First-principles data

formula	case	method	remark	result
oxygen vacancy with an added nitrogen atom near the interface of amorphous Al2O3 deposited on β-Ga2O3(-201)	0.7 Å into the amorphous Al2O3 from interface 2	TASK	one site in one model; a metastable level in HSE06; includes a wider rearrangement of the stack; an unsure charge correction; the same calculation in HSE06 missed its lab check	Fermi-level position of the +5/+4 charge-state crossover above the β-Ga2O3 VBM 1.17 eV
oxygen vacancy with an added nitrogen atom near the interface of amorphous SiO2 deposited on β-Ga2O3(-201)	1.0 Å into the β-Ga2O3 from interface 1	DFT (r2SCAN)	one site in one model; a metastable level in HSE06; the same calculation in HSE06 missed its lab check	Fermi-level position of the 0/-1 charge-state crossover above the β-Ga2O3 VBM 0.88 eV